## Y5Zn [P4/mmm]
r2SCAN results
N(E) within ~0.2 eV of EF: 1.213 states/eV per atom

## CoPd2Al3 [No. 123]
PBEsol results
N(E) within ~0.2 eV of EF: 0.396 states/eV per atom
spin polarization around the Fermi energy: 15.12 %
Hill-averaged shear modulus GH: 72.41 GPa
VRH-averaged elastic modulus E: 191.0 GPa
elastic stiffness c11: 245.3 GPa
elastic stiffness c12: 129.8 GPa

## CoPSe [Pbca], (001) surface, 16.6 Å film
HSE06 results
electron affinity χ: 4.2 eV

## Ti4Nb2Mo [No. 2]
PET-OMAD-S (machine-learned potential) results
lowest optical phonon frequency at Γ (imaginary shown as negative): 96.82 cm⁻¹

## VPd2NiGe2 [No. 115], neutral vanadium vacancy, relative to the pure elements, supercell of 24 atoms
PBEsol results
defect formation enthalpy ΔHf: -0.1 eV

## SrYAu2Zn2 [No. 164], (11-20) face, 9.1 Å thick film
r2SCAN results
surface energy σ: 1.1 J/m^2

## YZnGa [No. 186], copper dopant on a zinc site, substituted fraction x = 1/8
r2SCAN+SOC results
N(E) within ~0.4 eV of EF: 0.269 states/eV per atom

## NiPt3O8 [No. 164]
r2SCAN results
remark: doubtful: it includes the strain energy of another functional's geometry
E_mix (ref. NiO2 and PtO2, both P-3m1): 19.72 meV per atom

## Ti5NbAl6 [No. 71]
r2SCAN results
lattice parameter a: 3.972 Å
cell parameter along the b axis: 8.165 Å
lattice parameter c: 11.94 Å

## La4RuCu3 [No. 25], zinc dopant on a copper site (next to 7 La and 2 Ru), substituted fraction x = 1/12
r2SCAN results
substitution energy E_sub: -0.3 eV

## Ag3Cu4 [No. 166], (11-20) face, 5.5 Å thick film
MACE-MPA-0 (machine-learned potential) results
surface energy σ: 1.0 J/m^2

## Pd3Al [No. 140], tin dopant on an aluminum site, substituted fraction x = 1/8
optB88-vdW results
N(E) within ~0.4 eV of EF: 0.543 states/eV per atom